First-principles data

WTi2IrO8 (space group Cmm2), +0.75% uniaxial strain along [001] by r2SCAN meta-GGA => unit cell dimension a 6.603 angstrom, b-axis length 6.648 angstrom, c 5.933 angstrom, mass per unit volume 7.648 g cm⁻³, mean distance to the closest neighbouring atom 1.944 angstrom, distance from titanium to the closest atom in its first coordination shell 1.887 angstrom
MgNi₂O₅ (space group Cmcm), spin polarisation off by r2SCAN meta-GGA => unit cell dimension a 3.630 angstrom, b-axis length 10.62 angstrom, c 10.36 angstrom, mass per unit volume 3.689 g cm⁻³, mean distance to the closest neighbouring atom 1.750 angstrom
TiZn₂Al₅ (space group C2/m), -1% (010) biaxial strain by r2SCAN meta-GGA => unit cell dimension a 16.76 angstrom, b-axis length 3.889 angstrom, c 3.856 angstrom, mass per unit volume 4.168 g cm⁻³, mean distance to the closest neighbouring atom 2.613 angstrom, distance from aluminum to the closest atom in its first coordination shell 2.537 angstrom
PtCuF₆ (space group R3̄), at 4 GPa by r2SCAN meta-GGA => unit cell dimension a 4.775 angstrom, mass per unit volume 6.847 g cm⁻³, mean distance to the closest neighbouring atom 1.955 angstrom
Ba2CPNIBr (space group Pm) by r2SCAN meta-GGA => unit cell dimension a 8.453 angstrom, b-axis length 5.100 angstrom, c 10.73 angstrom, mass per unit volume 3.901 g cm⁻³, mean distance to the closest neighbouring atom 2.407 angstrom, lattice angle β of the conventional cell 97.65 degrees
Sn₃Pb₃STe₅ (space group Cm) by r2SCAN meta-GGA => unit cell dimension a 23.73 angstrom, b-axis length 4.509 angstrom, c 7.802 angstrom, mass per unit volume 6.915 g cm⁻³, mean distance to the closest neighbouring atom 2.986 angstrom, lattice angle β of the conventional cell 108.5 degrees
In₅AlAs₆ (space group P3m1) by r2SCAN meta-GGA => unit cell dimension a 4.267 angstrom, c 20.92 angstrom, mass per unit volume 5.288 g cm⁻³, mean distance to the closest neighbouring atom 2.592 angstrom
NpAu₂Ge₂ (space group I4/mmm) by DFT (PBEsol) (remark: not the ground state) => unit cell dimension a 4.252 angstrom, c 10.68 angstrom, mass per unit volume 13.35 g cm⁻³, mean distance to the closest neighbouring atom 2.639 angstrom, distance from gold to the closest atom in its first coordination shell 2.587 angstrom, longest Au–neighbour distance in the first coordination sphere 2.587 angstrom
VNi₇Ge₂ (space group I4/mmm), at 6 GPa by r2SCAN meta-GGA => unit cell dimension a 3.527 angstrom, c 19.13 angstrom, mass per unit volume 8.473 g cm⁻³, mean distance to the closest neighbouring atom 2.363 angstrom, distance from nickel to the closest atom in its first coordination shell 2.325 angstrom, longest Ni–neighbour distance in the first coordination sphere 2.494 angstrom
Zr₈Co₂N (space group C2/m), [010] axis strained uniaxially by -2.4% by r2SCAN meta-GGA => unit cell dimension a 16.08 angstrom, b-axis length 3.215 angstrom, c 8.010 angstrom, mass per unit volume 6.953 g cm⁻³, mean distance to the closest neighbouring atom 2.445 angstrom, distance from zirconium to the closest atom in its first coordination shell 2.221 angstrom
Y₂Ni₈SiGe (space group Immm), +1% (001) biaxial strain by r2SCAN meta-GGA => unit cell dimension a 5.069 angstrom, b-axis length 7.968 angstrom, c 8.137 angstrom, mass per unit volume 7.559 g cm⁻³, mean distance to the closest neighbouring atom 2.433 angstrom, distance from nickel to the closest atom in its first coordination shell 2.360 angstrom
Ag₁₂NiIn₃ (space group P4/mmm), [001] axis strained uniaxially by +1.2% by r2SCAN meta-GGA => unit cell dimension a 4.155 angstrom, c 16.39 angstrom, mass per unit volume 9.960 g cm⁻³, mean distance to the closest neighbouring atom 2.877 angstrom, distance from nickel to the closest atom in its first coordination shell 2.775 angstrom, longest Ni–neighbour distance in the first coordination sphere 2.938 angstrom